Computed values

| Crystal | Case | Method | Remark | Result |
|---|---|---|---|---|
| polar Pca2_1 Hf₀.₅Zr₀.₅O₂(001) slab between the (110) faces of two tungsten electrodes shorted together | abrupt-interface single-domain slab with 8 cation planes, ordered cation arrangement, film lattice imposed in plane on bcc W, zero of polarization at cubic fluorite, 1/2 N inserted at the top interface per topmost cation, P toward the bottom electrode | r2SCAN+rVV10 | not checked against measurements | polarisation perpendicular to the film for its central atomic structure at E = 0, relative to Fm-3m fluorite 57.1 μC/cm²; electric displacement at the centre of the film 57.4 μC/cm²; out-of-plane strain at the film center relative to bulk with the same in-plane lattice parameters -0.2 %; bulk value of the average out-of-plane cation–anion polar shift 0.29 Å |
| a shorted capacitor of polar (Pca21) Hf0.5Zr0.5O2 (001) between Rh(110) electrodes | 8 cation planes thick, ordered alloy, fcc Rh strained to fit the film, abrupt single-domain model, polarization counted from cubic fluorite | r2SCAN+rVV10 | not checked against measurements | polarisation perpendicular to the film for its central atomic structure at E = 0, relative to Fm-3m fluorite 58.5 μC/cm²; electric displacement at the centre of the film 58.7 μC/cm²; out-of-plane strain at the film center relative to bulk with the same in-plane lattice parameters -0.3 %; bulk value of the average out-of-plane cation–anion polar shift 0.29 Å |
| (0001)-oriented wurtzite Al₀.₆₇Sc₀.₃₃N between short-circuited carbon-terminated TiC(111) electrodes | monodomain ordered-alloy slab of 8 cation planes, minority cations forming zigzag chains, NaCl-structure TiC strained to be commensurate with the slab | r2SCAN+rVV10 | not checked against measurements; the electrode is strained by up to 7.1%; an electrode reconstructed; an interface reacted; a band edge is near the Fermi level in r2SCAN+rVV10, so carriers may spill into the film | out-of-plane polarization Pz of the film's central structure, evaluated at zero field with the nonpolar layered hexagonal phase as the reference 96.7 μC/cm²; electric displacement at the centre of the film 92.3 μC/cm² |
| T-phase (P4mm) PbTiO₃ (001) layer between two grounded Pt (001) contacts | 16 cation planes thick, ending in TiO2 below and PbO above, fcc Pt strained to fit the film, abrupt single-domain model, polarized away from the top interface | r2SCAN+rVV10 | not checked against measurements; a band edge is near the Fermi level in r2SCAN+rVV10, so carriers may spill into the film | zero-field polarization Pz of the local structure in the middle of the film 73.0 μC/cm²; electric displacement at the centre of the film 70.9 μC/cm² |
| (100)-oriented tetragonal HfO₂ film (P42/nmc) sandwiched between short-circuited silicon-terminated CoSi₂(001) electrodes | 8 cation planes thick, clamped to the polar phase's lattice, pseudocubic indices, fourfold axis in the plane along the polar phase's long axis, fluorite-type CoSi2 strained to fit the film, abrupt single-domain model | r2SCAN+rVV10 | not checked against measurements; the electrode is strained by up to 5.6%; the film's middle turned polar | polarisation perpendicular to the film for its central atomic structure at E = 0, relative to Fm-3m fluorite 0.0 μC/cm²; electric displacement at the centre of the film 0.0 μC/cm²; out-of-plane strain at the film center relative to bulk with the same in-plane lattice parameters -0.3 % |
| short-circuited TiN(111)/Hf₀.₅Zr₀.₅O₂(001)/TiN(111) capacitor with a polar Pca2_1 film and Ti-terminated electrodes | 8 cation planes thick, ordered alloy, rock-salt TiN strained to fit the film, abrupt single-domain model, polarization counted from cubic fluorite, with 1 O added for each outermost cation at its top interface, polarized away from the top interface | r2SCAN+rVV10 | not checked against measurements; the film became distorted at an interface | polarisation perpendicular to the film for its central atomic structure at E = 0, relative to Fm-3m fluorite 43.8 μC/cm²; electric displacement at the centre of the film 41.2 μC/cm²; out-of-plane strain at the film center relative to bulk with the same in-plane lattice parameters 0.3 %; bulk value of the average out-of-plane cation–anion polar shift 0.29 Å |
| (0001)-oriented wurtzite Al₀.₇₅Y₀.₂₅N between short-circuited nitrogen-terminated TaN(111) electrodes | monodomain ordered-alloy ferroelectric (zigzag minority-cation chains) 8 cation layers thick, B1 TaN constrained to its in-plane lattice, abrupt interfaces | r2SCAN+rVV10 | not checked against measurements; the electrode is strained by up to 7.8%; an electrode reconstructed | out-of-plane polarization Pz of the film's central structure, evaluated at zero field with the nonpolar layered hexagonal phase as the reference 117.3 μC/cm²; electric displacement at the centre of the film 118.1 μC/cm²; out-of-plane strain at the film center relative to bulk with the same in-plane lattice parameters 0.2 % |
| polar Pca2_1 ZrO₂(001) slab between the (111) faces of two platinum electrodes shorted together | 8-cation-layer monodomain film, abrupt interfaces, face-centered cubic platinum strained to match, cubic fluorite as the polarization reference | r2SCAN+rVV10 | not checked against measurements; the electrode is strained by up to 5.3%; an electrode reconstructed | polarisation perpendicular to the film for its central atomic structure at E = 0, relative to Fm-3m fluorite 58.5 μC/cm²; electric displacement at the centre of the film 58.8 μC/cm²; out-of-plane strain at the film center relative to bulk with the same in-plane lattice parameters -0.3 % |